Computed values

HSE12 predicts that Sc3Co2Pd (P4/mmm) has a net spin moment of 0.15 μ_B/atom. r²SCAN gives Ag2ZnSiS4 (Pmn21) (-2% biaxial strain in the (001) plane) a strain energy of 5.765 meV/atom and an average in-plane normal stress (+ tensile, − compressive) of -2.248 GPa. HSE06+D3(BJ) gives Pt2S3Se3Ti (P3m1, no. 156) (-4.5% equibiaxial strain in (0001)) (remark: doubtful) a calculated band-gap energy of 0.21 eV. r²SCAN predicts that scandium sesquiselenide (Immm, no. 71) has a bulk modulus K of 52 GPa. PBEsol gives Mg3NSb (Pm-3m) (remark: doubtful) a direction-averaged optical dielectric constant of 15.34 and a mean long-wavelength refractive index of 3.917. PET-OMAD-S (machine-learned potential) gives Al9Nb2Ti (P-3m1, no. 164) an atomic volume of 15.5 Å³/atom. r²SCAN gives Br6CaLi2Mg (R3, no. 146) an atomic volume of 26.1 Å³/atom. PET-OMAD-S (machine-learned potential) predicts that AlCo2Ta (P4/mmm, no. 123) has a shear modulus (VRH average) of 86.55 GPa, a Young's modulus E in the Hill approximation of 226.9 GPa, a c11 of 312.6 GPa, a c12 of 132.1 GPa, a c13 of 156.5 GPa and a c33 of 284.6 GPa. PBEsol gives SrPt2ZnGa (I-4m2) an atomic volume of 19.5 Å³/atom. r²SCAN predicts that Al3Ga3P2Sb4 (P3m1, no. 156) (under uniaxial strain of +0.75% in the [11-20] direction) has an atomic volume of 26.2 Å³/atom. HSE06 predicts that MoNiTi2 (Fm-3m, no. 225) (fixed Ti2MoAl cell) has a net spin moment of 0.00 μ_B/atom. HSEsol predicts that AgNi5 (Pmmm, no. 47) (fixed AgCu5 cell) has a net spin moment of 0.74 μ_B/atom. PET-OMAD-S (machine-learned potential) predicts that LaPd2Si (R-3m, no. 166) has an E_f of -0.87 eV/atom. PBEsol predicts that AlIrMgTi (F-43m, no. 216) has an atomic volume of 14.9 Å³/atom. MACE-MPA-0 (machine-learned potential) predicts that Sr3Sc4O9 (R-3) (remark: without LO-TO splitting) has a maximum zone-center phonon frequency (no LO-TO splitting) of 725 1/cm. B1WC gives lithium rubidium sulphate (F-43m, no. 216) (fixed CsLiSO4 cell) a calculated smallest direct gap of 6.620 eV. HSE06 gives GaGeSi2 (Cm, no. 8) a calculated band-gap energy of 0.00 eV. rev-vdW-DF2 predicts that Br4In2Se (I4/mmm, no. 139) has a bulk modulus K of 15 GPa. r²SCAN+D3(BJ) predicts that HfPtSe6Sn (R3, no. 146) (+2.4% biaxial strain in (0001), no Poisson relaxation) has a strain energy of 11.52 meV/atom and an average in-plane normal stress (+ tensile, − compressive) of 2.973 GPa. RS-DDH predicts that LiBS2 (I-42d) has a calculated band-gap energy of 3.75 eV. r²SCAN gives AgCuMgSiTe4 (I-4) a calculated band-gap energy of 0.98 eV. PET-OMAD-S (machine-learned potential) predicts that Cu5NiPt2 (I4/mmm, no. 139) (remark: without LO-TO splitting) has a maximum zone-center phonon frequency (no LO-TO splitting) of 255 1/cm. r²SCAN predicts that Ta3NbAs4O4 (P1) has a wavenumber of the lowest-lying optical phonon at the Brillouin zone centre (negative if imaginary) of 88.09 1/cm. PBEsol predicts that In2SnBi2 (C2/m) has a wavenumber of the lowest-lying optical phonon at the Brillouin zone centre (negative if imaginary) of 21.04 1/cm.